We ran LAK on r2SCAN geometries on an O atom (bonded to 2 In and 2 Zn; 3.68 Å from the defect) at interstitial H (charge +1; as a hydroxyl; nearest metals Zn at 2.3 Å, In at 2.5 Å, In at 2.6 Å, In at 2.8 Å and In at 2.9 Å) in a-InZnO (In:Zn = 1:2) (remark: such values missed their lab check; a learned potential made the glass) and found that its ¹⁷O quadrupole coupling constant (C_Q) is 2.70 MHz.
We ran LAK on r2SCAN geometries on an O atom (bonded to 3 In and 1 Ga; 3.38 Å from the defect) at interstitial H (charge -1; as a hydroxyl; nearest metals Ga at 2.5 Å, In at 2.7 Å, In at 2.8 Å, In at 3.0 Å and Ga at 3.0 Å) in a-In–Ga–Zn–O with cation ratio In:Ga:Zn = 2:3:1 (remark: such values missed their lab check; a learned potential made the glass; it may ionize in a larger cell; metals trap two of the electrons, and in HSE06 such forms are almost never as stable as charge +1) and found that its ¹⁷O quadrupole coupling constant (C_Q) is -3.21 MHz.
When the reaction O-H* + O-InEt2* → (O)2InEt* + C2H6 (later ligand exchange; following O-H* + InEt3 → O-InEt2* + C2H6; the grafted In is bonded to one O and one OH of the surface) on SiO₂ (amorphous, OH coverage 4.1 nm⁻²) (simulation box cross-sectional area: 1.45 nm2) is calculated with HSE06-D3(BJ)//r2SCAN+rVV10 (remark: one patch of a glass that a learned potential made), the calculated E_gap (thin slab, incl. surface states, before reaction) is 5.36 eV, the vacuum-aligned highest occupied eigenvalue of the initial slab is -6.70 eV, the slab LUMO energy relative to vacuum before the reaction step is -1.34 eV, the calculated thin-slab band gap with surface states for the product surface after any gaseous product has desorbed is 6.14 eV, the highest occupied orbital energy E_HOMO of the reacted slab (vacuum level at zero, any gaseous product desorbed) is -7.99 eV and the E_LUMO − E_vac of the slab after reaction, with any gaseous byproduct removed is -1.85 eV.
We ran r2SCAN-D4//ωB97X-D3(BJ) on the reactant complex of the gas-phase protolysis HfI4 + CH3C(O)OH → Hf(CH3C(O)O)I3 + HI (singlet) (remark: not checked against measurements) and found that its 298 K enthalpy referenced to the isolated reactants is -79.4 kJ mol⁻¹.
We ran HSE06 on r2SCAN geometries on an O atom (bonded to 2 In and 2 Ga; to 2 In and 1 Ga without the defect; 2.48 Å from the defect) at an O vacancy holding one H (charge -1; as H on metal; the missing O was bonded to 3 Ga; nearest metals Ga at 1.9 Å, Ga at 2.1 Å, Ga at 2.4 Å, Ga at 2.7 Å and Ga at 3.4 Å) in amorphous In-Ga oxide (In:Ga = 1:2) (remark: such values missed their lab check; a learned potential made the glass; it may ionize in a larger cell; metals trap two of the electrons, and in HSE06 such forms are almost never as stable as charge +1) and found that its ¹⁷O quadrupole coupling constant (C_Q) is -4.09 MHz.
We ran r2SCAN on HSE06 geometries on a pair made of copper at the zinc position and an oxygen vacancy defect in wurtzite zinc oxide (q = 0, S = 1/2, approximate Cs symmetry) (remark: this charge is never the stable one) and found that its total net spin on copper atoms is 0.62 electrons, its total net spin on oxygen atoms is 0.32 electrons and its total net spin on zinc atoms is 0.05 electrons.
When the aqueous cleavage of the Zr-O bond of Zr(OH)3-OZr(OH)3 (a cluster model of ZrO2) by HF2⁻ (2 further explicit waters, etchant at 1 mol/L, a path on which the metal first binds the new group) is calculated with ωB97M-V/SMD//B3LYP-D4 (remark: this method missed its lab check; includes the metal's uptake of water; the metal may hold too few waters; forms with a further bridge, which can be much lower, were left out), the electronic energy of the third intermediate relative to the separated reactants, with the bond whole and a new group other than water on the metal is -221.7 kJ mol⁻¹, the ΔE_elec of TS4 (Zr–O cleavage) vs. separated reactants is -165.5 kJ mol⁻¹ and the electronic energy of the post-reaction complex with respect to the separated reactants is -175.1 kJ mol⁻¹.
We ran HSE on a pair made of aluminum at the silicon position and scandium at the silicon position in 4H-silicon carbide (P6₃mc) (4H polytype, charge -1, spin 1/2, on the hexagonal site of Si and the quasi-cubic site of Si, about Cs symmetry, nucleus: Al with 4 C at 1.95 to 1.99 Å, part of the defect, 1.99 Å from the atom with the most spin) (remark: the isotropic part lacks core polarization) and found that its ²⁷Al Fermi contact coupling A_iso is -24.9 MHz and its ²⁷Al anisotropic hyperfine constant b (A∥ = a + 2b) is 2.16 MHz.